Simulation summary

Formula  Space group  System  Method  Remark  Result
Rh2Si  Pnma, orthorhombic  Si randomly substituted for Rh, c = 6.2/100 per lattice site, or 9% relative to Rh sites only  r²SCAN on PBEsol geometries  the perfect host distorts too  estimated relative weight of Si states in the Fermi-level PDOS 5 %; estimated relative weight of Rh states in the Fermi-level PDOS 96 %
amorphous InGaZnO4  -  In atom (neighbours O at 2.07, 2.11, 2.25, 2.26, 2.27 and 2.29 Å; nearest metal Zn at 3.09 Å; 3.21 Å from the defect) at interstitial H (charge +1; as a hydroxyl; nearest metals Zn at 2.5 Å, In at 2.6 Å, Ga at 3.0 Å, In at 3.0 Å and In at 3.2 Å)  DFT-r2SCAN  such values missed their lab check, which had only other elements; a learned potential made the glass; includes a lasting rearrangement of the glass  quadrupole coupling constant C_Q of ¹¹⁵In -236 MHz; electric-field-gradient (EFG) asymmetry η 0.67
4H-SiC  -  P_Si–V_Si center, 4H polytype, charge -2, spin 1/2, on the hexagonal site of Si and the quasi-cubic site of Si, about C1 symmetry, nucleus: C with 4 Si at 1.87 to 1.91 Å, 2.93 Å from the atom with the most spin  DFT-HSE06  -  isotropic ¹³C hyperfine coupling constant 17.1 MHz; dipolar part of the ¹³C hyperfine interaction, (A∥ − A_iso)/2 3.34 MHz; spin-up minus spin-down electron count in the atom's Voronoi cell 0.031 electrons; site-projected net spin of s character (PAW sphere) 0.003 electrons; p contribution to the site's PAW-sphere spin magnetisation 0.017 electrons
OH-terminated amorphous SiO2 (4.1 OH nm⁻²)  -  reaction O-H* + HfCl4 → O-HfCl3* + HCl at a full inhibitor layer of (dimethylamino)trimethylsilane (bound by SiMe3(NMe2) + H* → SiC3H9* + C2H7N; 2.8 per nm²), less one molecule per cell,, surface cell area 1.45 nm²  r²SCAN+rVV10  one patch of a glass that a learned potential made; the slab has a lower form  Bader net atomic charge of the reacting O at the saddle point -1.47 e; Bader net atomic charge of the reacting H at the saddle point 0.49 e; Bader net atomic charge of the reacting Hf at the saddle point 2.51 e; Bader net atomic charge of the reacting Cl at the saddle point -0.54 e
asymmetric 33.6° grain boundary (-2 -13 5)/(-3 -3 2) (Σ33) in CsCl-type RhAl  -  -  DFT-PBEsol  not checked against measurements  grain boundary formation energy 1.63 J/m²
amorphous indium gallium zinc oxide with an atomic ratio of In:Ga:Zn = 1:3:6  -  Ga atom (neighbours O at 1.91, 1.92 and 1.93 Å; H at 1.73 Å; nearest metal Zn at 2.61 Å; 1.73 Å from the defect) with the most spin in its sphere at an O vacancy holding one H (charge 0; as H on metal; the missing O was bonded to 2 Ga and 1 Zn; nearest metals Ga at 1.8 Å, Zn at 2.0 Å, Ga at 2.4 Å, Zn at 2.5 Å and Zn at 3.1 Å)  DFT-r2SCAN  not checked against measurements; a learned potential made the glass; it may ionize in a larger cell; this method's Ga and In couplings were 30 to 70% too small in two measured radicals; the isotropic part lacks core polarization; this form is never the stable one in HSE06  A_iso(⁶⁹Ga) 1021 MHz; smallest-magnitude principal value of the ⁶⁹Ga hyperfine tensor 965 MHz; gallium-69 principal hyperfine parameter A of intermediate magnitude 967 MHz; largest-magnitude ⁶⁹Ga A-tensor principal component 1131 MHz
O vacancy occupied by a single H atom in amorphous In-Ga-Zn-O (In:Ga:Zn = 1:2:1)  -  q = +1, d(H–Zn) = 1.66 Å, d(H–In) = 1.87 Å, d_min(H···O) = 2.69 Å  DFT-r2SCAN  a learned potential made the glass; this method's wavenumbers just missed their lab check  maximum harmonic vibrational wavenumber of H 1692 cm^-1; net Bader charge of H -0.44 e
amorphous InGaO_x (In/Ga = 2/1)  -  In atom (with a share of the trapped electrons; neighbours O at 2.05, 2.14, 2.18 and 2.20 Å; nearest metal In at 2.78 Å; 4.86 Å from the defect) at interstitial H (charge -1; as a hydroxyl; nearest metals Ga at 2.4 Å, In at 2.5 Å, Ga at 2.6 Å, In at 2.6 Å and In at 2.7 Å)  HSE06 ΔSCF on r²SCAN geometries  not checked against measurements; a learned potential made the glass; metals trap two of the electrons, and in HSE06 such forms are almost never as stable as charge +1; without the cell's charged background, about 0.2 eV higher per unit of positive charge  EB(In 3d) − ⟨EB(In 3d, defect-free film)⟩ -0.58 eV
ferroelectric orthorhombic (Pca2_1) HfO2(111) sandwiched between short-circuited Si-terminated CoSi2(111) electrodes  -  6 cation planes thick, fluorite-type CoSi2 strained to fit the film, abrupt single-domain model, polarization counted from cubic fluorite, at the interface that the polarization points toward  r²SCAN+rVV10  not checked against measurements; the electrode is strained by up to 5.3%  area-normalised count of contacts from film oxygen to electrode silicon 2.2 per nm²; length of the shortest contact between oxygen in the film and silicon in the electrode 1.71 Å; ⟨d⟩ of O(film)–Si(electrode) contacts 1.71 Å; area-normalised count of contacts from film hafnium to electrode silicon 17.8 per nm²; length of the shortest contact between hafnium in the film and silicon in the electrode 3.05 Å; ⟨d⟩ of Hf(film)–Si(electrode) contacts 3.27 Å
aqueous hydrolysis of the silicon model compound Si(SiH3)(OH)F-SiH3 at the Si-Si bond  -  associative mechanism, in pure water, 3 extra water molecules treated explicitly  B3LYP-D4/C-PCM  this method missed its lab check  free energy difference at 25 °C between the two points that fix the ωB97M-V barrier (upper minus lower) 92.1 kJ mol⁻¹
Li2PdSb  F-43m, cubic  r2SCAN-relaxed structure  DFT-r2SCAN  -  resistivity–mean free path product, constant-λ approximation 11.7 ×10⁻¹⁶ Ω m²
amorphous indium gallium zinc oxide with an atomic ratio of In:Ga:Zn = 10:1:1  -  O atom (bonded to 3 In and 1 Ga; 3.76 Å from the defect) at an O vacancy (charge +2; the missing O was bonded to 3 In and 1 Zn; nearest metals Zn at 2.1 Å, In at 2.2 Å, In at 2.3 Å, In at 2.3 Å and Ga at 3.4 Å)  DFT-r2SCAN  not checked against measurements; a learned potential made the glass; without the cell's charged background, about 0.2 eV higher per unit of positive charge; with the core hole its sign may differ  ΔEB(O 1s, initial state) with respect to the pristine-film O average 0.19 eV; defect-induced initial-state shift in the O 1s binding energy of the same atom 0.14 eV